{"formula": "clean α-Al2O3(0001) slab", "case": "surface Al atom (bonded to 5 O; 1.6 Å below the adsorbate-free surface's top heavy atom) beside reacted WF6 (split into F4W (on Al and O) and 2 × F (on Al)), coverage 0.73 per nm²", "xc": "r²SCAN+rVV10", "remark": "other products may be lower", "distance from Al to its nearest bonded O neighbour [Å]": 1.75, "distance from Al to its farthest bonded O neighbor [Å]": 2.12}